DFT results

PBEsol run on MnRh4AuGa2 [P4/mmm] finished: N(E) within ~0.4 eV of E_F = 0.702 states/eV per atom, spin polarisation near the Fermi level = 35.61 %, highest spin magnetic moment among all atomic sites = 2.882 μ_B